Relaxed structures from a DFT study of Ta substituting for W at the (114)[1-10] symmetric tilt grain boundary in C11b WSi2

They can include metastable forms and reference structures, such as a clean host or a free molecule. Learned potentials proposed many of the starting structures, and made any amorphous part.

A periodic cell (Si96TaW47), relaxed in r2SCAN with the first 24 atoms held:
144
Lattice="6.8128 -5.9878 0 6.8128 5.9878 0 0 0 24.0096" pbc="T T T"
Si 7.663 -3.423 0.211
Si 5.392 2.565 0.211
Si 9.934 2.565 0.211
W 2.41 -1.005 0.593
W 6.952 -1.005 0.593
W 11.494 -1.005 0.593
Si 2.732 1.498 1.086
Si 7.274 1.498 1.086
Si 11.815 1.498 1.086
Si 4.811 -1.777 1.706
Si 9.353 -1.777 1.706
Si 7.082 4.211 1.706
Si 1.899 0.114 22.129
Si 6.441 0.114 22.129
Si 10.982 0.114 22.129
Si 6.487 -2.533 22.416
Si 4.215 3.455 22.416
Si 8.757 3.455 22.416
W 6.388 -5.093 22.952
W 4.117 0.895 22.952
W 8.659 0.895 22.952
Si 4.546 -1.522 23.356
Si 9.088 -1.522 23.356
Si 6.817 4.466 23.356
W 7.205 -5.237 2.111
W 4.935 0.75 2.112
W 9.476 0.75 2.113
Si 7.105 -2.68 2.595
Si 4.835 3.308 2.594
Si 9.376 3.307 2.593
Si 2.618 -0.097 3.072
Si 7.16 -0.097 3.074
Si 11.702 -0.096 3.074
W 4.869 -3.52 3.567
W 9.412 -3.521 3.566
W 7.141 2.467 3.567
Si 4.883 -0.935 4.1
Si 9.425 -0.934 4.1
Si 7.154 5.054 4.097
Si 7.144 -4.369 4.547
Si 4.874 1.617 4.546
Si 9.415 1.616 4.547
W 2.613 -1.803 5.054
W 7.154 -1.802 5.06
W 4.884 4.187 5.056
Si 2.608 0.762 5.555
Si 7.148 0.76 5.562
Si 11.69 0.762 5.563
Si 4.878 -2.652 6.042
Si 9.421 -2.651 6.037
Si 7.151 3.335 6.037
W 0.34 -0.078 6.522
W 4.881 -0.079 6.53
W 9.42 -0.078 6.53
Si 7.15 -3.492 7.058
Si 4.883 2.498 7.051
Si 9.42 2.492 7.055
Si 2.607 -0.922 7.525
Si 7.145 -0.921 7.543
Si 11.691 -0.913 7.537
W 2.612 1.635 8.009
W 7.147 1.628 8.024
W 11.694 1.634 8.029
Si 4.866 -1.761 8.523
Si 9.407 -1.763 8.517
Si 7.141 4.228 8.504
Si 7.168 -5.215 8.967
Si 4.892 0.779 8.972
Si 9.435 0.768 8.977
W 7.112 -2.646 9.506
W 9.387 3.346 9.476
W 4.855 3.362 9.478
Si 2.633 -0.106 10.057
Si 7.16 -0.12 10.118
Si 11.717 -0.113 10.136
Si 9.431 -3.461 10.394
Si 4.844 -3.443 10.414
Si 7.133 2.535 10.406
W 9.484 -0.892 10.949
W 7.256 5.09 10.926
W 4.92 -0.871 10.966
Si 9.083 1.536 11.339
Si 4.595 1.578 11.345
Si 6.754 -4.488 11.368
Si 3.687 -2.56 12.242
Si 8.203 -2.604 12.187
Si 6.017 3.44 12.249
Ta 2.209 0.913 12.539
W 6.719 1.01 12.586
W 11.18 1.015 12.619
Si 6.35 -1.489 13.084
Si 10.905 -1.504 13.077
Si 8.602 4.407 13.121
Si 6.518 -4.222 13.722
Si 4.328 1.781 13.695
Si 8.836 1.774 13.714
W 4.138 -0.757 14.136
W 8.697 -0.762 14.117
W 6.428 5.231 14.127
Si 4.251 -3.312 14.614
Si 8.795 -3.323 14.592
Si 6.537 2.67 14.611
Si 1.924 0.091 15.09
Si 6.471 0.092 15.08
Si 11.008 0.087 15.084
W 6.487 -2.467 15.573
W 4.22 3.51 15.573
W 8.761 3.51 15.599
Si 6.472 -5.058 16.116
Si 4.198 0.931 16.113
Si 8.746 0.928 16.109
Si 4.209 -1.625 16.572
Si 8.758 -1.626 16.552
Si 6.483 4.366 16.559
W 8.739 -4.189 17.072
W 6.471 1.798 17.069
W 11.015 1.796 17.075
Si 1.933 -0.764 17.576
Si 6.476 -0.764 17.571
Si 11.017 -0.767 17.571
Si 4.204 2.65 18.049
Si 6.473 -3.337 18.051
Si 8.745 2.648 18.056
W 4.202 0.077 18.542
W 8.744 0.074 18.538
W 13.284 0.075 18.541
Si 4.2 -2.496 19.07
Si 8.742 -2.496 19.067
Si 6.471 3.492 19.068
Si 1.932 0.918 19.55
Si 6.475 0.916 19.55
Si 11.017 0.916 19.551
W 1.927 -1.634 20.038
W 6.468 -1.634 20.035
W 11.01 -1.634 20.035
Si 6.483 -4.226 20.525
Si 4.213 1.762 20.524
Si 8.754 1.76 20.525
Si 4.181 -0.77 20.985
Si 8.723 -0.771 20.984
Si 6.451 5.217 20.985
W 4.234 -3.35 21.505
W 8.776 -3.349 21.504
W 6.505 2.638 21.504

A periodic cell (Si96TaW47), relaxed in r2SCAN with the first 24 atoms held:
144
Lattice="6.8128 -5.9878 0 6.8128 5.9878 0 0 0 24.0096" pbc="T T T"
Si 7.663 -3.423 0.211
Si 5.392 2.565 0.211
Si 9.934 2.565 0.211
W 2.41 -1.005 0.593
W 6.952 -1.005 0.593
W 11.494 -1.005 0.593
Si 2.732 1.498 1.086
Si 7.274 1.498 1.086
Si 11.815 1.498 1.086
Si 4.811 -1.777 1.706
Si 9.353 -1.777 1.706
Si 7.082 4.211 1.706
Si 1.899 0.114 22.129
Si 6.441 0.114 22.129
Si 10.982 0.114 22.129
Si 6.487 -2.533 22.416
Si 4.215 3.455 22.416
Si 8.757 3.455 22.416
W 6.388 -5.093 22.952
W 4.117 0.895 22.952
W 8.659 0.895 22.952
Si 4.546 -1.522 23.356
Si 9.088 -1.522 23.356
Si 6.817 4.466 23.356
W 7.204 -5.238 2.113
W 4.933 0.749 2.113
W 9.475 0.749 2.114
Si 7.105 -2.682 2.595
Si 4.834 3.307 2.595
Si 9.376 3.306 2.595
Si 2.617 -0.097 3.075
Si 7.159 -0.098 3.075
Si 11.701 -0.097 3.075
W 4.868 -3.522 3.568
W 9.41 -3.522 3.568
W 7.139 2.466 3.568
Si 4.881 -0.936 4.101
Si 9.423 -0.936 4.101
Si 7.152 5.052 4.101
Si 7.142 -4.372 4.549
Si 4.872 1.615 4.548
Si 9.414 1.615 4.549
W 2.611 -1.804 5.058
W 7.152 -1.804 5.059
W 4.881 4.184 5.06
Si 2.605 0.759 5.562
Si 7.146 0.758 5.561
Si 11.688 0.759 5.564
Si 4.876 -2.655 6.041
Si 9.418 -2.655 6.041
Si 7.148 3.333 6.04
W 0.336 -0.08 6.529
W 4.878 -0.081 6.529
W 9.418 -0.082 6.532
Si 7.147 -3.497 7.059
Si 4.877 2.494 7.058
Si 9.418 2.492 7.057
Si 2.603 -0.922 7.535
Si 7.143 -0.924 7.537
Si 11.686 -0.92 7.541
W 2.605 1.629 8.026
W 7.146 1.627 8.021
W 11.69 1.628 8.027
Si 4.864 -1.765 8.517
Si 9.406 -1.767 8.518
Si 7.136 4.224 8.514
Si 7.159 -5.221 8.978
Si 4.888 0.769 8.972
Si 9.429 0.771 8.977
W 7.111 -2.644 9.501
W 4.843 3.344 9.491
W 9.386 3.348 9.484
Si 2.627 -0.115 10.11
Si 7.159 -0.12 10.091
Si 11.7 -0.121 10.126
Si 4.854 -3.458 10.409
Si 9.41 -3.462 10.406
Si 7.139 2.528 10.401
W 4.942 -0.89 10.946
W 9.464 -0.89 10.948
W 7.225 5.092 10.944
Si 9.1 1.539 11.349
Si 6.798 -4.47 11.36
Si 4.558 1.536 11.356
Si 3.721 -2.57 12.247
Si 8.211 -2.601 12.206
Si 5.995 3.405 12.236
W 6.742 0.983 12.547
W 2.161 0.978 12.579
W 11.226 1.004 12.596
Si 1.82 -1.515 13.086
Si 6.325 -1.514 13.069
Si 10.932 -1.506 13.069
Si 6.543 -4.224 13.725
Si 4.282 1.767 13.711
Si 8.84 1.817 13.706
W 4.138 -0.758 14.128
Ta 8.697 -0.75 14.057
W 6.447 5.23 14.124
Si 4.262 -3.312 14.613
Si 8.799 -3.318 14.592
Si 6.534 2.67 14.601
Si 1.927 0.095 15.085
Si 6.463 0.091 15.071
Si 11.028 0.093 15.08
W 6.487 -2.475 15.581
W 4.227 3.515 15.565
W 8.762 3.52 15.582
Si 6.478 -5.058 16.113
Si 4.203 0.929 16.11
Si 8.748 0.932 16.1
Si 4.216 -1.619 16.562
Si 8.757 -1.627 16.555
Si 6.489 4.369 16.557
W 8.745 -4.189 17.069
W 6.466 1.804 17.064
W 11.021 1.803 17.072
Si 1.936 -0.763 17.574
Si 6.477 -0.761 17.569
Si 11.02 -0.762 17.569
Si 8.747 2.649 18.047
Si 4.205 2.653 18.047
Si 6.478 -3.334 18.05
W 4.203 0.079 18.541
W 8.746 0.079 18.538
W 13.288 0.077 18.54
Si 4.202 -2.495 19.067
Si 8.744 -2.493 19.063
Si 6.472 3.493 19.065
Si 1.934 0.919 19.549
Si 6.476 0.918 19.547
Si 11.018 0.919 19.549
W 1.928 -1.633 20.035
W 6.47 -1.632 20.035
W 11.011 -1.632 20.034
Si 6.484 -4.225 20.524
Si 4.213 1.763 20.523
Si 8.755 1.761 20.522
Si 4.181 -0.769 20.984
Si 8.724 -0.769 20.983
Si 6.452 5.218 20.984
W 4.235 -3.349 21.504
W 8.777 -3.348 21.504
W 6.506 2.64 21.503

A periodic cell (Si96TaW47), relaxed in r2SCAN with the first 24 atoms held:
144
Lattice="6.8128 -5.9878 0 6.8128 5.9878 0 0 0 24.0096" pbc="T T T"
Si 7.663 -3.423 0.211
Si 5.392 2.565 0.211
Si 9.934 2.565 0.211
W 2.41 -1.005 0.593
W 6.952 -1.005 0.593
W 11.494 -1.005 0.593
Si 2.732 1.498 1.086
Si 7.274 1.498 1.086
Si 11.815 1.498 1.086
Si 4.811 -1.777 1.706
Si 9.353 -1.777 1.706
Si 7.082 4.211 1.706
Si 1.899 0.114 22.129
Si 6.441 0.114 22.129
Si 10.982 0.114 22.129
Si 6.487 -2.533 22.416
Si 4.215 3.455 22.416
Si 8.757 3.455 22.416
W 6.388 -5.093 22.952
W 4.117 0.895 22.952
W 8.659 0.895 22.952
Si 4.546 -1.522 23.356
Si 9.088 -1.522 23.356
Si 6.817 4.466 23.356
W 7.208 -5.238 2.11
W 4.937 0.75 2.111
W 9.479 0.75 2.112
Si 7.108 -2.68 2.595
Si 4.837 3.307 2.596
Si 9.379 3.307 2.596
Si 2.621 -0.097 3.075
Si 7.163 -0.097 3.076
Si 11.706 -0.096 3.075
W 4.874 -3.521 3.566
W 9.415 -3.521 3.566
W 7.144 2.466 3.567
Si 4.888 -0.935 4.102
Si 9.43 -0.935 4.101
Si 7.159 5.053 4.1
Si 7.149 -4.371 4.549
Si 4.879 1.616 4.549
Si 9.421 1.617 4.55
W 2.618 -1.803 5.059
W 7.161 -1.802 5.056
W 4.89 4.185 5.058
Si 2.613 0.76 5.56
Si 7.155 0.758 5.568
Si 11.698 0.762 5.563
Si 4.885 -2.652 6.042
Si 9.43 -2.653 6.04
Si 7.157 3.332 6.041
W 0.347 -0.082 6.525
W 4.88 -0.075 6.529
W 9.435 -0.075 6.53
Si 7.16 -3.503 7.049
Si 4.889 2.494 7.058
Si 9.428 2.493 7.059
Si 2.614 -0.922 7.54
Si 7.153 -0.922 7.546
Si 11.7 -0.919 7.541
W 2.621 1.631 8.025
W 7.159 1.634 8.029
W 11.704 1.632 8.026
Si 4.867 -1.763 8.522
Si 9.427 -1.761 8.514
Si 7.147 4.225 8.513
Si 7.178 -5.224 8.978
Si 4.904 0.768 8.979
Si 9.45 0.767 8.98
Ta 7.126 -2.631 9.543
W 9.389 3.343 9.499
W 4.859 3.35 9.494
Si 2.639 -0.117 10.113
Si 7.177 -0.088 10.146
Si 11.734 -0.117 10.125
Si 4.85 -3.469 10.423
Si 9.437 -3.466 10.408
Si 7.136 2.534 10.413
W 7.244 5.079 10.947
W 4.944 -0.887 10.961
W 9.522 -0.899 10.954
Si 4.55 1.531 11.349
Si 6.791 -4.49 11.362
Si 9.066 1.511 11.351
Si 3.685 -2.576 12.227
Si 8.228 -2.589 12.198
Si 5.978 3.424 12.229
W 2.147 0.981 12.593
W 6.656 1.01 12.616
W 11.192 0.991 12.616
Si 1.804 -1.517 13.099
Si 6.351 -1.502 13.079
Si 10.894 -1.517 13.094
Si 6.534 -4.221 13.713
Si 4.275 1.773 13.712
Si 8.808 1.772 13.713
W 4.143 -0.755 14.124
W 8.686 -0.762 14.114
W 6.41 5.229 14.123
Si 4.242 -3.315 14.609
Si 8.785 -3.316 14.597
Si 6.515 2.673 14.611
Si 1.918 0.09 15.083
Si 6.461 0.088 15.084
Si 10.998 0.088 15.087
W 6.481 -2.475 15.575
W 4.207 3.514 15.579
W 8.749 3.516 15.582
Si 6.464 -5.057 16.11
Si 4.194 0.931 16.109
Si 8.735 0.93 16.108
Si 4.204 -1.623 16.559
Si 8.746 -1.622 16.553
Si 6.473 4.366 16.558
W 8.734 -4.19 17.068
W 6.464 1.797 17.072
W 11.005 1.797 17.072
Si 1.926 -0.764 17.572
Si 6.469 -0.765 17.57
Si 11.01 -0.765 17.572
Si 6.467 -3.337 18.049
Si 4.197 2.65 18.05
Si 8.739 2.65 18.051
W 4.196 0.076 18.539
W 8.738 0.075 18.538
W 13.279 0.076 18.54
Si 4.195 -2.496 19.067
Si 8.737 -2.496 19.066
Si 6.466 3.492 19.067
Si 1.928 0.917 19.548
Si 6.47 0.917 19.549
Si 11.012 0.917 19.549
W 1.923 -1.634 20.035
W 6.465 -1.634 20.034
W 11.006 -1.634 20.035
Si 6.48 -4.226 20.523
Si 4.209 1.761 20.524
Si 8.751 1.761 20.524
Si 4.178 -0.77 20.984
Si 8.72 -0.77 20.983
Si 6.449 5.218 20.984
W 4.232 -3.349 21.504
W 8.774 -3.349 21.503
W 6.503 2.639 21.504

A periodic cell (Si96TaW47), relaxed in r2SCAN with the first 24 atoms held:
144
Lattice="6.8128 -5.9878 0 6.8128 5.9878 0 0 0 24.0096" pbc="T T T"
Si 7.663 -3.423 0.211
Si 5.392 2.565 0.211
Si 9.934 2.565 0.211
W 2.41 -1.005 0.593
W 6.952 -1.005 0.593
W 11.494 -1.005 0.593
Si 2.732 1.498 1.086
Si 7.274 1.498 1.086
Si 11.815 1.498 1.086
Si 4.811 -1.777 1.706
Si 9.353 -1.777 1.706
Si 7.082 4.211 1.706
Si 1.899 0.114 22.129
Si 6.441 0.114 22.129
Si 10.982 0.114 22.129
Si 6.487 -2.533 22.416
Si 4.215 3.455 22.416
Si 8.757 3.455 22.416
W 6.388 -5.093 22.952
W 4.117 0.895 22.952
W 8.659 0.895 22.952
Si 4.546 -1.522 23.356
Si 9.088 -1.522 23.356
Si 6.817 4.466 23.356
W 7.205 -5.237 2.112
W 4.934 0.75 2.113
W 9.476 0.75 2.113
Si 7.105 -2.68 2.596
Si 4.835 3.307 2.595
Si 9.376 3.307 2.595
Si 2.618 -0.097 3.074
Si 7.16 -0.097 3.075
Si 11.702 -0.096 3.075
W 4.869 -3.521 3.568
W 9.411 -3.521 3.568
W 7.14 2.467 3.568
Si 4.883 -0.935 4.101
Si 9.425 -0.935 4.101
Si 7.154 5.053 4.1
Si 7.144 -4.371 4.548
Si 4.873 1.616 4.548
Si 9.415 1.616 4.549
W 2.612 -1.803 5.058
W 7.154 -1.802 5.059
W 4.884 4.185 5.058
Si 2.607 0.76 5.561
Si 7.148 0.76 5.563
Si 11.691 0.761 5.562
Si 4.879 -2.653 6.042
Si 9.421 -2.653 6.039
Si 7.15 3.334 6.04
W 0.339 -0.079 6.528
W 4.879 -0.079 6.531
W 9.422 -0.079 6.529
Si 7.15 -3.492 7.058
Si 4.879 2.495 7.056
Si 9.421 2.493 7.058
Si 2.605 -0.922 7.535
Si 7.146 -0.92 7.54
Si 11.69 -0.918 7.537
W 2.608 1.631 8.021
W 7.149 1.63 8.024
W 11.694 1.632 8.026
Si 4.866 -1.763 8.521
Si 9.41 -1.763 8.514
Si 7.139 4.226 8.515
Si 7.162 -5.216 8.975
Si 4.891 0.773 8.975
Si 9.435 0.77 8.976
W 7.117 -2.641 9.494
W 9.388 3.347 9.49
W 4.847 3.352 9.484
Si 2.625 -0.116 10.092
Si 7.163 -0.119 10.114
Si 11.715 -0.114 10.116
Si 4.868 -3.457 10.41
Si 9.414 -3.458 10.402
Si 7.133 2.536 10.406
W 9.492 -0.891 10.944
W 7.223 5.098 10.942
W 4.928 -0.883 10.954
Si 4.571 1.553 11.345
Si 6.827 -4.455 11.364
Si 9.082 1.53 11.351
Si 3.692 -2.584 12.225
Si 8.254 -2.586 12.227
Si 5.994 3.421 12.24
W 2.212 0.972 12.55
W 6.709 1.008 12.575
W 11.232 0.985 12.582
Si 1.807 -1.512 13.082
Si 6.356 -1.496 13.062
Si 10.902 -1.515 13.08
Si 6.544 -4.231 13.717
Si 4.306 1.77 13.71
Si 8.827 1.767 13.716
W 4.139 -0.76 14.11
W 8.709 -0.754 14.106
W 6.417 5.218 14.119
Si 4.246 -3.321 14.598
Si 8.809 -3.327 14.588
Si 6.534 2.669 14.601
Si 1.923 0.087 15.073
Si 6.472 0.101 15.066
Si 11.009 0.085 15.08
Ta 6.494 -2.473 15.559
W 4.225 3.51 15.572
W 8.755 3.515 15.574
Si 6.47 -5.066 16.11
Si 4.202 0.927 16.107
Si 8.745 0.928 16.107
Si 4.203 -1.624 16.56
Si 8.767 -1.622 16.553
Si 6.484 4.366 16.558
W 8.747 -4.195 17.065
W 6.473 1.803 17.065
W 11.007 1.792 17.072
Si 1.932 -0.766 17.569
Si 6.477 -0.766 17.566
Si 11.017 -0.767 17.57
Si 4.204 2.65 18.046
Si 8.745 2.651 18.048
Si 6.473 -3.342 18.054
W 4.197 0.079 18.541
W 8.749 0.079 18.541
W 13.285 0.072 18.543
Si 4.199 -2.497 19.067
Si 8.742 -2.496 19.064
Si 6.471 3.49 19.064
Si 1.932 0.917 19.548
Si 6.475 0.915 19.544
Si 11.017 0.917 19.549
W 1.926 -1.634 20.036
W 6.468 -1.634 20.041
W 11.011 -1.634 20.035
Si 6.483 -4.226 20.522
Si 4.212 1.761 20.522
Si 8.754 1.761 20.522
Si 4.18 -0.77 20.983
Si 8.723 -0.77 20.983
Si 6.451 5.218 20.984
W 4.235 -3.349 21.507
W 8.776 -3.349 21.505
W 6.505 2.639 21.504

A periodic cell (Si96TaW47), relaxed in r2SCAN with the first 24 atoms held:
144
Lattice="6.8128 -5.9878 0 6.8128 5.9878 0 0 0 24.0096" pbc="T T T"
Si 7.663 -3.423 0.211
Si 5.392 2.565 0.211
Si 9.934 2.565 0.211
W 2.41 -1.005 0.593
W 6.952 -1.005 0.593
W 11.494 -1.005 0.593
Si 2.732 1.498 1.086
Si 7.274 1.498 1.086
Si 11.815 1.498 1.086
Si 4.811 -1.777 1.706
Si 9.353 -1.777 1.706
Si 7.082 4.211 1.706
Si 1.899 0.114 22.129
Si 6.441 0.114 22.129
Si 10.982 0.114 22.129
Si 6.487 -2.533 22.416
Si 4.215 3.455 22.416
Si 8.757 3.455 22.416
W 6.388 -5.093 22.952
W 4.117 0.895 22.952
W 8.659 0.895 22.952
Si 4.546 -1.522 23.356
Si 9.088 -1.522 23.356
Si 6.817 4.466 23.356
W 7.203 -5.237 2.11
W 4.932 0.75 2.111
W 9.473 0.75 2.111
Si 7.103 -2.68 2.595
Si 4.832 3.307 2.593
Si 9.374 3.307 2.594
Si 2.614 -0.096 3.073
Si 7.156 -0.095 3.074
Si 11.699 -0.096 3.074
W 4.866 -3.52 3.566
W 9.408 -3.52 3.566
W 7.137 2.468 3.566
Si 4.878 -0.933 4.1
Si 9.42 -0.933 4.099
Si 7.149 5.054 4.098
Si 7.139 -4.369 4.546
Si 4.869 1.617 4.547
Si 9.41 1.619 4.547
W 2.607 -1.801 5.057
W 7.148 -1.8 5.057
W 4.878 4.186 5.055
Si 2.6 0.762 5.558
Si 7.142 0.763 5.563
Si 11.685 0.764 5.559
Si 9.414 -2.65 6.036
Si 4.872 -2.649 6.043
Si 7.144 3.336 6.039
W 0.331 -0.077 6.525
W 4.871 -0.076 6.528
W 9.415 -0.076 6.525
Si 7.14 -3.489 7.053
Si 4.873 2.494 7.054
Si 9.412 2.496 7.057
Si 2.596 -0.92 7.534
Si 7.138 -0.914 7.541
Si 11.681 -0.917 7.529
W 2.592 1.635 8.017
W 7.149 1.636 8.026
W 11.684 1.634 8.022
Si 4.856 -1.763 8.521
Si 9.398 -1.757 8.507
Si 7.128 4.23 8.514
Si 7.147 -5.213 8.969
Si 4.881 0.778 8.983
Si 9.429 0.768 8.973
W 7.108 -2.639 9.486
W 9.374 3.348 9.501
W 4.838 3.356 9.472
Si 2.585 -0.102 10.079
Si 7.168 -0.112 10.131
Si 11.711 -0.11 10.101
Si 4.856 -3.455 10.41
Si 9.396 -3.45 10.394
Si 7.119 2.54 10.412
W 9.51 -0.902 10.937
W 7.19 5.104 10.94
Ta 4.912 -0.871 11.021
Si 6.827 -4.449 11.348
Si 4.561 1.606 11.338
Si 9.057 1.497 11.352
Si 3.651 -2.635 12.23
Si 8.254 -2.568 12.225
Si 6.002 3.421 12.262
W 2.194 0.987 12.562
W 6.666 1.005 12.624
W 11.241 0.969 12.589
Si 1.815 -1.501 13.078
Si 6.389 -1.516 13.14
Si 10.897 -1.518 13.084
Si 6.555 -4.219 13.71
Si 4.303 1.759 13.714
Si 8.815 1.772 13.716
W 4.172 -0.768 14.136
W 8.707 -0.757 14.124
W 6.431 5.231 14.127
Si 4.263 -3.324 14.61
Si 8.812 -3.322 14.599
Si 6.533 2.67 14.622
Si 1.942 0.087 15.076
Si 6.477 0.091 15.098
Si 11.02 0.086 15.083
W 6.501 -2.481 15.581
W 4.224 3.511 15.58
W 8.767 3.511 15.583
Si 6.482 -5.061 16.11
Si 4.211 0.926 16.113
Si 8.752 0.929 16.114
Si 4.22 -1.628 16.566
Si 8.763 -1.624 16.558
Si 6.489 4.364 16.562
W 8.748 -4.192 17.066
W 6.478 1.795 17.078
W 11.02 1.795 17.07
Si 1.939 -0.766 17.572
Si 6.483 -0.767 17.576
Si 11.023 -0.767 17.573
Si 6.481 -3.342 18.055
Si 4.208 2.649 18.051
Si 8.751 2.65 18.051
W 4.207 0.073 18.54
W 8.749 0.074 18.54
W 13.29 0.075 18.54
Si 4.205 -2.498 19.069
Si 8.747 -2.498 19.067
Si 6.475 3.49 19.07
Si 1.937 0.916 19.549
Si 6.479 0.916 19.552
Si 11.02 0.915 19.55
W 1.93 -1.635 20.035
W 6.472 -1.635 20.036
W 11.013 -1.635 20.035
Si 6.486 -4.228 20.525
Si 4.215 1.761 20.525
Si 8.757 1.76 20.525
Si 4.183 -0.771 20.985
Si 8.725 -0.771 20.985
Si 6.454 5.217 20.985
W 4.236 -3.349 21.503
W 8.778 -3.349 21.503
W 6.507 2.638 21.504

A slab (Si96TaW47), relaxed in r2SCAN with the first 24 atoms held:
144
Lattice="6.8128 -5.9878 0 6.8128 5.9878 0 0 0 37.21" pbc="T T F"
Si 1.984 0.124 16.901
Si 6.526 0.124 16.901
Si 11.068 0.124 16.901
Si 6.538 -2.527 17.208
Si 4.267 3.461 17.208
Si 8.809 3.461 17.208
W 6.48 -5.102 17.763
W 4.209 0.886 17.763
W 8.751 0.886 17.763
Si 4.564 -1.54 18.155
Si 9.106 -1.54 18.155
Si 6.835 4.448 18.155
Si 7.688 -3.392 19.041
Si 5.416 2.596 19.041
Si 9.958 2.596 19.041
W 2.389 -0.975 19.374
W 6.931 -0.975 19.374
W 11.473 -0.975 19.374
Si 2.749 1.519 19.88
Si 7.291 1.519 19.88
Si 11.833 1.519 19.88
Si 4.812 -1.76 20.519
Si 9.355 -1.76 20.519
Si 7.083 4.228 20.519
Si 6.466 -5.518 6.462
Si 4.364 0.468 6.463
Si 8.821 0.488 6.479
Ta 2.008 0.767 7.415
W 6.576 0.802 7.537
W 11.066 0.801 7.535
Si 6.54 -1.665 7.93
Si 11.064 -1.666 7.931
Si 1.996 -1.731 7.952
Si 6.509 -4.024 8.249
Si 8.816 1.932 8.296
Si 4.31 1.959 8.254
W 4.26 -0.765 8.913
W 8.809 -0.769 8.925
W 6.55 5.222 8.911
Si 4.273 -3.311 9.296
Si 8.812 -3.312 9.285
Si 6.542 2.677 9.297
Si 1.999 0.071 9.878
Si 6.539 0.069 9.896
Si 11.085 0.069 9.895
W 6.54 -2.483 10.409
W 4.273 3.505 10.409
W 8.813 3.507 10.42
Si 6.542 -5.042 10.828
Si 4.269 0.946 10.829
Si 8.812 0.947 10.839
Si 8.812 -1.642 11.35
Si 4.269 -1.638 11.352
Si 6.543 4.35 11.351
W 8.813 -4.189 11.859
W 6.541 1.797 11.867
W 11.084 1.796 11.866
Si 1.999 -0.765 12.356
Si 6.541 -0.77 12.362
Si 11.083 -0.77 12.361
Si 6.541 -3.347 12.845
Si 4.272 2.641 12.845
Si 8.812 2.639 12.851
W 4.269 0.079 13.331
W 8.812 0.078 13.335
W 13.355 0.079 13.331
Si 4.268 -2.494 13.858
Si 8.811 -2.494 13.857
Si 6.54 3.494 13.858
Si 2 0.924 14.328
Si 6.542 0.923 14.33
Si 11.085 0.923 14.33
W 1.998 -1.628 14.841
W 6.54 -1.629 14.84
W 11.082 -1.629 14.84
Si 6.549 -4.224 15.323
Si 4.278 1.764 15.323
Si 8.82 1.763 15.324
Si 4.258 -0.766 15.773
Si 8.8 -0.766 15.773
Si 6.529 5.222 15.773
W 4.296 -3.345 16.298
W 8.837 -3.345 16.298
W 6.566 2.643 16.298
W 7.21 -5.22 20.923
W 4.939 0.768 20.923
W 9.481 0.768 20.923
Si 7.104 -2.661 21.407
Si 4.833 3.327 21.407
Si 9.375 3.327 21.407
Si 2.624 -0.078 21.88
Si 7.166 -0.077 21.88
Si 11.708 -0.078 21.88
W 4.871 -3.505 22.367
W 9.413 -3.505 22.367
W 7.142 2.483 22.367
Si 4.888 -0.915 22.922
Si 9.43 -0.915 22.922
Si 7.159 5.073 22.922
Si 7.147 -4.355 23.365
Si 4.876 1.633 23.365
Si 9.418 1.633 23.365
W 2.619 -1.788 23.859
W 7.161 -1.788 23.859
W 4.891 4.2 23.859
Si 2.612 0.771 24.374
Si 7.153 0.771 24.374
Si 11.695 0.771 24.374
Si 4.887 -2.641 24.848
Si 9.429 -2.641 24.848
Si 7.158 3.347 24.848
W 0.344 -0.067 25.353
W 4.885 -0.067 25.353
W 9.427 -0.067 25.353
Si 7.157 -3.502 25.863
Si 4.886 2.486 25.863
Si 9.428 2.486 25.863
Si 2.615 -0.918 26.382
Si 7.156 -0.918 26.382
Si 11.698 -0.918 26.382
W 2.617 1.642 26.795
W 7.159 1.642 26.795
W 11.7 1.642 26.795
Si 4.886 -1.793 27.327
Si 9.428 -1.793 27.327
Si 7.157 4.194 27.327
Si 7.157 -5.173 27.925
Si 4.886 0.815 27.925
Si 9.428 0.815 27.925
W 7.157 -2.631 28.288
W 4.886 3.357 28.288
W 9.428 3.357 28.288
Si 2.617 0.111 28.946
Si 7.159 0.11 28.946
Si 11.701 0.11 28.946
Si 4.885 -3.529 29.288
Si 9.426 -3.529 29.288
Si 7.155 2.459 29.288
W 4.891 -1.058 29.691
W 9.433 -1.058 29.691
W 7.162 4.93 29.691
Si 2.62 -1.387 30.715
Si 7.162 -1.387 30.715
Si 11.704 -1.387 30.715
